Calculated properties

Zr₃Nb₅Se [Cmcm] by DFT (r2SCAN) -> E_f -0.26 eV/atom
RhBe3 [P-3m1] by DFT (r2SCAN) -> density 5.74 g/cc, energy above the lowest-energy combination of other phases 28 meV atom⁻¹, total density of states (TDOS) at EF 0.23 per eV per atom
alpha-rubidium azide [I4/mcm] by r2SCAN+rVV10 -> density 2.95 g/cc, energy above the lowest-energy combination of other phases -43 meV atom⁻¹, cohesive energy 4.04 eV/atom; vs measured: density 2.788 g/cm³ (293 K)
AgIn₂PS₂ [I4̄m2] by r2SCAN+rVV10 -> magnetization M 0.00 μB per atom
AlAsO3 [Pnma] by DD-r2SCANH with spin-orbit coupling -> computed bandgap 5.67 eV
LiB₆C [Amm2] by hybrid DFT (HSE06) -> computed Eg^dir 2.35 eV
Na2ZnSiTe4 [I-4] by hybrid DFT (HSE06) -> computed Eg^dir 2.56 eV
PbNb₂CCl₂ [P3̄m1] by r2SCAN+rVV10, from the optical spectrum -> Drude plasma energy ħω_p 4.13 eV
SrGaN [P4/nmm] by isotropic Eliashberg theory in PBEsol -> isotropic Eliashberg Tc 0.0 K
MgGa₂As₂S₄ [P3̄m1] by hybrid DFT (HSE06) -> computed bandgap 1.72 eV
ThCo₂B₂C [I4/mmm] by DFT (r2SCAN) -> phonon-limited resistivity at 300 K along the most conductive direction (r2SCAN) 23.19 uOhm cm, resistivity anisotropy ρ_max/ρ_min (r2SCAN) 1.07, r2SCAN electron-phonon resistivity at 77 K in the Ziman approximation 3.32 uOhm cm, r2SCAN phonon-limited TCR at 300 K 0.41 % per K, Drude momentum relaxation time at T = 300 K calculated with r²SCAN 18.2 fs, ħω_p (r²SCAN) 3.32 eV
NaLaTi₂O₆ (sodium lanthanum titanate) [R32] by DFT (r2SCAN) -> computed Eg^dir 2.58 eV
Cs2PoSeS [Imm2] by DFT-PBEsol -> computed Eg^dir 0.55 eV, computed SOC-corrected band gap 0.83 eV
Gd₃MgH₈ [Pm3̄m] by DFT (r2SCAN) -> E_f -0.59 eV/atom
SrAg2Bi2 [P4/nmm] by DFT (r2SCAN) -> rms electron velocity at the Fermi level 8.45 10⁵ m/s, intermediate plasma frequency ωp normalized to the smallest ωp 3.2
Li₂CaSnS₄ [I4̄2m] by DFT-PBEsol -> magnetization M 0.00 μB per atom